Ti₄Ir₂O (Fd3̄m, no. 227), (100)-oriented surface, top layer half a plane of Ti, then Ti by r2SCAN => tensile surface stress τ averaged over in-plane directions 1.4 N/m
YWN₂ (Pnma, no. 62), (001)-oriented surface, top layer N, then W by r2SCAN => tensile surface stress τ averaged over in-plane directions 1.7 N/m
cementite-type tricobalt carbide, (100)-oriented surface, top layer Co, then C by r2SCAN => tensile surface stress τ averaged over in-plane directions 3.3 N/m
Nb₂B₃ (Cmcm, no. 63), (010)-oriented surface, top layer Nb, then B by r2SCAN => tensile surface stress τ averaged over in-plane directions 5.2 N/m
BaPdAuIn2 (P4/nmm), (100) surface, ending in BaPdAuIn2 over BaPdAuIn2 by r2SCAN => tensile surface stress τ averaged over in-plane directions 0.5 N/m
Pr₅GeSi₂ (I4/mcm, no. 140), (101)-oriented surface, top layer half a plane of Pr, then Pr and Si by r2SCAN => tensile surface stress τ averaged over in-plane directions 0.7 N/m
PrTi₂Al₂₀ (Fd3̄m, no. 227), (110)-oriented surface, top layer half a plane of TiAl, then 2 Al by r2SCAN => tensile surface stress τ averaged over in-plane directions 2.0 N/m
Hf₄NbC₅ (R3̄m, no. 166), (0001)-oriented surface, top layer half a plane of Nb, then C by r2SCAN => tensile surface stress τ averaged over in-plane directions -2.3 N/m
CaRh₂In₂ (P4/mbm, no. 127), (110)-oriented surface, top layer half a plane of Ca, then RhIn by r2SCAN => tensile surface stress τ averaged over in-plane directions 1.5 N/m
thulium pentaphosphide (P2₁/m, no. 11), (101̄)-oriented surface, top layer P, then TmP₂ by r2SCAN (remark: 4f levels left out) => tensile surface stress τ averaged over in-plane directions 1.1 N/m
Ni₃ZnB₂ (C2/m, no. 12), (100)-oriented surface, top layer Ni, then B by r2SCAN => tensile surface stress τ averaged over in-plane directions 2.6 N/m
In₃GaSb₄ (I4̄2m, no. 121), (001)-oriented surface, top layer half a plane of In, then 2 Sb by r²SCAN+rVV10 => tensile surface stress τ averaged over in-plane directions 0.5 N/m
Heusler Ni₂NbGa (Fm3̄m, no. 225), (110)-oriented surface, top layer Ni₂NbGa, then Ni₂NbGa by r2SCAN => tensile surface stress τ averaged over in-plane directions 3.1 N/m
pseudocubic Si3P4 (P-43m), (100) surface, ending in half a plane of Si over 2 P by r2SCAN => tensile surface stress τ averaged over in-plane directions 0.8 N/m
ScTaGe (P4/nmm), (001) surface, ending in Sc over Ge by r2SCAN => tensile surface stress τ averaged over in-plane directions 0.2 N/m
Pd₅AgP (P4/mmm, no. 123), (101)-oriented surface, top layer half a plane of Pd, then Pd and Pd by r2SCAN => tensile surface stress τ averaged over in-plane directions 1.6 N/m
Ta₂NbW₃Mo₆ (Immm, no. 71), (100)-oriented surface, top layer Ta₂NbW₃Mo₆, then Ta₂NbW₃Mo₆ by r2SCAN => tensile surface stress τ averaged over in-plane directions 3.9 N/m
half-Heusler TbNiSb (F-43m), (100) surface, ending in half a plane of Ni over TbSb by r2SCAN (remark: 4f levels left out) => tensile surface stress τ averaged over in-plane directions 0.0 N/m
Heusler Co₂ZrAl, (111)-oriented surface, top layer half a plane of Zr, then Co by r2SCAN => tensile surface stress τ averaged over in-plane directions 2.8 N/m
MnPd₇ (Cmmm, no. 65), (041)-oriented surface, top layer MnPd₇, then MnPd₇ by r2SCAN => tensile surface stress τ averaged over in-plane directions 2.0 N/m
BaAu₃Ge (P4/nmm, no. 129), (201)-oriented surface, top layer Ge, then Au by r2SCAN => tensile surface stress τ averaged over in-plane directions 0.7 N/m
LaNi₂In (Pmma, no. 51), (001)-oriented surface, top layer In, then La by r2SCAN => tensile surface stress τ averaged over in-plane directions 0.5 N/m
MgMo₂Si₂ (P4/mbm, no. 127), (001)-oriented surface, top layer half a plane of MgSi₂, then 2 Mo by r2SCAN => tensile surface stress τ averaged over in-plane directions 1.9 N/m
rock-salt lanthanum monotelluride, (110)-oriented surface, top layer half a plane of LaTe, then LaTe by r²SCAN+rVV10 => tensile surface stress τ averaged over in-plane directions 0.8 N/m